Calculated properties

- P substituting for Al at the Σ5 (310)[001] symmetric tilt grain boundary in CsCl-type NiAl, substituting for Al 1.3 Å from the boundary plane, one solute atom per 0.78 nm²: r²SCAN (remark: not checked against measurements) segregation energy relative to a substitutional site in bulk NiAl (negative = favorable segregation) -0.84 eV